First-principles data

formula, symmetry, system, functional, ΔEf [eV per atom], lab value
AuI4Li, P-1, -, HSE06, -0.52, -
BaOs2O6, Fm-3m, -, r2SCAN, -1.56, -
MgIr5Al2B2, Cmmm, -, r2SCAN, -0.61, -
silver copper selenide, Cmcm, -, r²SCAN+rVV10, -0.08, -
CuNaS3Ti, Pnma, -, r2SCAN, -1.24, -
Sr2Ca3N6, C2/m, no spin, r2SCAN, -0.71, -
CsNaAu2, I-42d, -, r2SCAN, -0.15, -
Br5Pb2Rb, I4/mcm, -, HSEsol, -1.24, -
trisodium orthovanadate, I-42m, -, r2SCAN, -2.32, Na3VO4 (phase not stated): formation enthalpy -1756 kJ/mol (hexagonal)
chromous sulfide, P63/mmc, -, r2SCAN, -0.87, "CrS (phase not stated): formation enthalpy -155.64 kJ/mol, or -0.80657 eV/atom (298 K)"
Cs3TlICl5, F-43m, -, r2SCAN, -1.64, -
Ca2CoNi3, R-3m, -, r2SCAN, -0.05, -
AlCu3Li2, P-3m1, -, r2SCAN, -0.11, -
F6NbV, Fm-3m, -, r²SCAN+U, -3.17, -
Cl4CuLi3, P-43m, -, r2SCAN, -1.69, -
Ba2Mn2O5, Cmcm, -, r²SCAN+U, -2.52, -